Simulation summary

r²SCAN+rVV10 run on Ag2AuInBr6 (R3) finished: electron density of states mass = 0.28 m_e, effective density of conduction states at 300 K = 3.7e+18 per cm³, distance to the next conduction band = 1.59 eV, hole mass = 1.2 m_e, hole density of states mass = 3.3 m_e, effective density of valence states at 300 K = 1.5e+20 per cm³
r²SCAN+rVV10 run on K5SnAs3 (P21/c) finished: electron density of states mass = 0.20 m_e, effective density of conduction states at 300 K = 2.2e+18 per cm³, distance to the next conduction band = 0.54 eV, hole mass = 3.3 m_e, hole density of states mass = 3.6 m_e, effective density of valence states at 300 K = 1.7e+20 per cm³
r²SCAN+rVV10 run on K6Na3GaSb4 (P63/mmc) finished: electron density of states mass = 0.70 m_e, effective density of conduction states at 300 K = 1.5e+19 per cm³, distance to the next conduction band = 0.00 eV, hole mass = 1.2 m_e, hole density of states mass = 3.1 m_e, effective density of valence states at 300 K = 1.4e+20 per cm³
r²SCAN+rVV10 run on C10H22Cl2CuN2 (C2) finished: electron density of states mass = 10 m_e, effective density of conduction states at 300 K = 8.5e+20 per cm³, distance to the next conduction band of its spin = 3.46 eV, hole mass = 15 m_e, hole density of states mass = 13 m_e, effective density of valence states at 300 K = 1.1e+21 per cm³
r²SCAN run on BaZn(SeO3)2 (P21/c) finished: electron density of states mass = 11 m_e, effective density of conduction states at 300 K = 8.9e+20 per cm³, distance to the next conduction band = 0.00 eV, hole mass = 4.3 m_e, hole density of states mass = 4.1 m_e, effective density of valence states at 300 K = 2.1e+20 per cm³
r²SCAN+U run on LuWO4 (P2/c) finished: electron density of states mass = 4.5 m_e, effective density of conduction states at 300 K = 2.4e+20 per cm³, distance to the next conduction band of its spin = 0.47 eV, hole mass = 1.7 m_e, hole density of states mass = 1.7 m_e, effective density of valence states at 300 K = 5.6e+19 per cm³
r²SCAN run on BaMg2OsH8 (P42/mmc) finished: electron density of states mass = 0.77 m_e, effective density of conduction states at 300 K = 1.7e+19 per cm³, distance to the next conduction band = 0.25 eV, hole mass = 3.3 m_e, hole density of states mass = 5.3 m_e, effective density of valence states at 300 K = 3.1e+20 per cm³
r²SCAN+rVV10 run on FrGdCdTe3 (Cmcm) finished: electron density of states mass = 24 m_e, effective density of conduction states at 300 K = 3e+21 per cm³, distance to the next conduction band of its spin = 0.00 eV, hole mass = 0.57 m_e, hole density of states mass = 0.87 m_e, effective density of valence states at 300 K = 2e+19 per cm³